Compound & System & Functional & Remark & E_B(C 1s) (adsorbate-free surface E_vac = 0, calibrated to one experimental line) [eV] \\
\hline
a-SiO2 (4.1 OH/nm²) & C atom (in C6H14NSi; bonded to 2 H and 2 C; one of 2 alike) of the adsorbed product of the step O-H* + SiMe3(NC4H8) → O-SiMe2(NC4H8)* + CH4, coverage 0.69 per nm² & PBEsol ΔSCF on r2SCAN+rVV10 geometries & its lab check passed, but had no case like this; one small patch, and a learned potential made the glass; the surface is metastable, as it has a lower form; the product may have lower forms & 290.32 \\